Calculated properties

GGA-PBEsol run on Y2Pt5Si2 (P4/mmm) finished: G_Hill = 64.78 GPa, Hill-averaged Young's modulus = 173.1 GPa, C11 = 238.2 GPa, C12 = 119.3 GPa, C13 = 151.4 GPa, C33 = 275.3 GPa
DFT-LDA run on Tl2Sc2Bi2S (I4/mmm) (remark: doubtful: it includes the strain energy of another functional's geometry) finished: E_f = -0.72 eV/atom
MACE-MPA-0 (machine-learned potential) run on CaPbTeO6 (P312) finished: G_Hill = 41.29 GPa, Hill-averaged Young's modulus = 106.8 GPa, C11 = 201.1 GPa, C12 = 106.9 GPa, C13 = 40.90 GPa, C33 = 90.20 GPa
EAM (force field) run on Ni2AgPt4 (Imm2) (remark: without LO-TO splitting) finished: highest phonon wavenumber at q = 0 (without LO–TO splitting) = 222 cm-1
MS2 run on LaAlSe2 (Cm), at 3 GPa finished: 50th-percentile optical transition energy = 3.174 eV
RPA@r²SCAN run on NiRhF6 (P312) finished: E_f = -1.67 eV/atom
MVS run on cubic Ba2BiTaO6, pressure: 5 GPa (remark: doubtful) finished: conduction-band effective mass = 0.95 m₀
SOGGA run on Ti5Mo4Ni (P4/mmm) finished: D(E) averaged from about 0.2 eV below to about 0.2 eV above EF = 1.240 states/eV per atom